First-principles data

Within PBEsol on r²SCAN geometries, As_B at the (111) intrinsic stacking fault in BN in F-43m (charge 0) (remark: not checked against measurements; a lower structure may be missing) is found to have an E_seg at the site nearest the fault plane, negative for binding of -0.196 eV.
Within LAK on r²SCAN geometries, an O atom (bonded to 2 In and 2 Zn; 3.58 Å from the defect) at interstitial H (charge +1; as a hydroxyl; nearest metals In at 2.5 Å, In at 2.7 Å, In at 2.7 Å, Zn at 2.7 Å and Ga at 2.7 Å) in a-InGaZnO4 cooled at a rate of 3 × 10¹² K/s (remark: such values missed their lab check; a learned potential made the glass; the sign means little, as η is near 1) is found to have a ¹⁷O quadrupole coupling constant (C_Q) of 1.88 MHz.